| Crystal | Symmetry | Functional | Result | expt. |
|---|---|---|---|---|
| Hf2AlN MAX phase | P6_3/mmc | revTPSS | density 10.64 g/cm³; total DOS at the Fermi energy 0.32 per eV per atom | - |
| K2MgNiF6 | Fm-3m | r²SCAN+U | density 3.58 g/cm³ | - |
| tetragonal Cu2FeSiSe4 | I-42m | r²SCAN | density 5.20 g/cm³; energy relative to competing phases 19 meV/atom; cohesive energy Ec 3.78 eV/atom | - |
| trigonal Sc3PdCu8 | P3m1 | r²SCAN | density 7.35 g/cm³; energy relative to competing phases 22 meV/atom; cohesive energy Ec 4.24 eV/atom; total DOS at the Fermi energy 0.62 per eV per atom | - |
| orthorhombic Sc5Ni4Ge6 | Immm | r²SCAN | density 6.14 g/cm³; energy relative to competing phases 8 meV/atom; cohesive energy Ec 4.93 eV/atom; total DOS at the Fermi energy 0.29 per eV per atom | - |
| orthorhombic Ni3In6Pb | Pmmn | r²SCAN | density 8.87 g/cm³; energy relative to competing phases 84 meV/atom; cohesive energy Ec 3.21 eV/atom; total DOS at the Fermi energy 0.40 per eV per atom | - |
| hexagonal Ho5Tl4 | P6_3/mcm | PBEsol | density 11.53 g/cm³; energy relative to competing phases -4 meV/atom; total DOS at the Fermi energy 0.73 per eV per atom | - |
| Li2C2O4 | P21/c | r²SCAN | density 2.27 g/cm³; energy relative to competing phases 63 meV/atom; cohesive energy Ec 5.41 eV/atom | - |
| tetragonal HgCd2Te2Se | I-4m2 | r²SCAN+rVV10 | density 6.47 g/cm³; energy relative to competing phases 15 meV/atom; cohesive energy Ec 2.30 eV/atom | - |
| tetragonal CuZn2GaTe4 | I-4 | r²SCAN+rVV10 | density 5.85 g/cm³; cohesive energy Ec 2.99 eV/atom | - |
| HfTi2Al5 | I4/mmm | r²SCAN | density 5.18 g/cm³; energy relative to competing phases 16 meV/atom; cohesive energy Ec 4.69 eV/atom; total DOS at the Fermi energy 0.53 per eV per atom | - |
| Aurivillius-phase SrBi2Ta2O9 | Cmc2_1 | r²SCAN | density 8.66 g/cm³; energy relative to competing phases -19 meV/atom; cohesive energy Ec 5.99 eV/atom | density = 8.801 g/cm³ (from XRD lattice parameters) |